Simulation summary

- In at the Σ7 (321)[-111] STGB of bcc Mo, Mo substitutional site, 0.8 Å off the boundary plane, 1 solute/0.93 nm²: DFT (r2SCAN) (remark: this method missed its lab check) solute binding energy relative to a substitutional site in bulk Mo, negative if bound -0.67 eV